At the r2SCAN+U level, Ce2FeO5 (Pnma) shows a B_0 of 147 GPa.